Computed values

Compound, Case, Functional, Remark, C_Q (e²qQ/h) of ⁶⁷Zn [MHz]
low-density amorphous structure of InGaZnO4 at 5.24 grams per cubic centimetre, "Zn atom (bonded to 4 O; to 5 O without the defect; 3.47 Å from the defect) at an O vacancy (charge +2; the missing O was bonded to 2 Ga and 2 Zn; nearest metals Zn at 1.8 Å, Zn at 2.5 Å, Ga at 2.5 Å, Ga at 2.6 Å and Zn at 3.5 Å)", HSE06 on r2SCAN geometries, such values missed their lab check; a learned potential made the glass; includes a lasting rearrangement of the glass, 11.0